Simulation summary

a-InGaZnO4 (cooling rate 3 K/ps), O atom (bonded to 2 In and 2 Ga; 1.77 Å from the defect) at an O vacancy holding one H (charge +1; as H on metal; the missing O was bonded to 3 Ga; nearest metals Ga at 1.6 Å, Ga at 2.1 Å, Ga at 2.7 Å, Ga at 2.8 Å and In at 3.3 Å) | LAK on r2SCAN geometries (remark: such values missed their lab check; a learned potential made the glass; includes a lasting rearrangement of the glass) | ¹⁷O quadrupolar coupling constant C_Q 2.80 MHz